First-principles data

(001)-oriented Zr6ON2 surface (Pnnm, #58) | r²SCAN | workfunction 3.04 eV
Ba2Pd (P42/mnm), (110) surface | GGA-PBEsol | workfunction 2.45 eV
(001)-oriented tetragonal MoB surface | r²SCAN | workfunction 4.59 eV
(131)-oriented Ba3Bi2O surface (Cmcm, #63) | r²SCAN+rVV10 | workfunction 2.64 eV
TiRh2Pt5BeSi (I4mm), (100) surface | r²SCAN | workfunction 5.01 eV
(10-10)-oriented NbMo2Tc3 surface (P-3m1, #164) | r²SCAN+rVV10 | workfunction 4.29 eV
D03 Fe3Co (Fm-3m), (110) surface | r²SCAN | workfunction 4.88 eV
(102)-oriented Ir2Pt3P10 surface (P2_1/c, #14) | r²SCAN | workfunction 5.28 eV
(001)-oriented KCoAs surface (P4/nmm, #129) | r²SCAN | workfunction 2.41 eV
(100)-oriented FeTe2 surface (Pa-3, #205) | r²SCAN+rVV10 | workfunction 4.66 eV
(102)-oriented Ba2BiF2 surface (I4/mmm, #139) | r²SCAN+rVV10 | workfunction 2.78 eV
TiNb2 (P21/m), (210) surface | r²SCAN+rVV10 | workfunction 4.09 eV
(110)-oriented Co2P surface (Pnma, #62) | r²SCAN | workfunction 4.70 eV
LiSc2Zn4Al (P4/mmm), (111) surface | GGA-PBEsol | workfunction 3.60 eV
(100)-oriented ScCo4Cd surface (F-43m, #216) | r²SCAN | workfunction 4.27 eV
(100)-oriented Ta2As surface (Pnnm, #58) | r²SCAN+rVV10 | workfunction 4.39 eV
(01-15)-oriented V2B2C surface (R-3m, #166) | r²SCAN | workfunction 4.51 eV
(10-12)-oriented ZrTaB4 surface (P6/mmm, #191) | r²SCAN | workfunction 4.28 eV
(11-20)-oriented WC-type VN surface | r²SCAN | workfunction 4.18 eV [measured: VN (Fm-3m): work function = 3.56 eV]
(0001)-oriented D019 Ti3Ga surface | r²SCAN | workfunction 4.24 eV
(010)-oriented MnRuSn surface (Pnma, #62) | r²SCAN | workfunction 4.32 eV
(101)-oriented ScTiB4 surface (Pmmm, #47) | r²SCAN | workfunction 3.94 eV
TaWSi4 (P4/mmm), (111) surface | r²SCAN+rVV10 | workfunction 4.17 eV
(100)-oriented PtBe4Al surface (F-43m, #216) | r²SCAN | workfunction 4.78 eV